{"formula": "D022 NbPd3", "case": "r2SCAN structure", "xc": "GGA-PBEsol", "product of bulk resistivity and electron mean free path for current along a, with constant mean free path [×10⁻¹⁶ Ω m²]": 11.7, "c-axis ρ₀λ figure of merit in the constant-mean-free-path approximation [×10⁻¹⁶ Ω m²]": 18.8, "resistivity scaling figure of merit ρλ (constant-λ approximation, from orientation-averaged σ) [×10⁻¹⁶ Ω m²]": 13.4}
{"formula": "the gas-phase dissociation SiF2(OH) → SiF(OH) + F", "xc": "PBE0-D3(BJ)//ωB97X-D3(BJ)", "remark": "not checked against measurements", "BDE(0 K) [eV]": 4.52}
{"formula": "CF3CHO adsorbed on Rh(211)", "xc": "r²SCAN+rVV10//rev-vdW-DF2", "remark": "the same calculation in rev-vdW-DF2 missed its lab check; the slab's lower magnetic state isn't used", "adsorption energy, with more negative values meaning stronger binding [eV]": -1.88, "formation energy ΔEf with respect to gaseous H2O, CH4, HF and H2 [eV]": 3.29}
{"formula": "decomposition of surface-bound NH3 to surface-bound NH2 and H on Ir(111) with 7.8 coadsorbed F atoms per nm²", "case": "1.03 nm² cell", "xc": "harmonic transition-state theory on RPBE//rev-vdW-DF2", "log₁₀ of the forward rate constant kf (s⁻¹) at 200 °C": -7.3, "log₁₀ of the forward rate constant kf (s⁻¹) at 300 °C": -3.7, "log₁₀ of the forward rate constant kf (s⁻¹) at 400 °C": -1.1, "log10(k_rev/s⁻¹) at 300 °C, per site at unit coverages": 6.5}